Compound	Space group	Case	Functional	Remark	Thermopower at 900 K for a doping level of 1e+18 cm⁻³ [uV/K]	Thermopower at 900 K for a doping level of 1e+19 cm⁻³ [uV/K]	Thermopower at 900 K for a doping level of 1e+20 cm⁻³ [uV/K]	Thermopower at 900 K for a doping level of 1e+21 cm⁻³ [uV/K]
monoclinic Hg₂CdTe₃	Cc, No. 9	holes	r2SCAN with spin–orbit coupling	The undoped crystal's own electrons and holes change the coefficient by 10 μV/K or more up to 10¹⁹ per cm³ at 300 K, up to 10¹⁹ at 600 K and up to 10²⁰ at 900 K, and the second set's often at heavier doping and lower temperature too. Those values, of which some even have their sign reversed, hang on the gap, and on giving electrons and holes the same relaxation time. r2SCAN can close a real gap. HSE06 gives these bands a gap of 0.18 eV	-51	19	187	76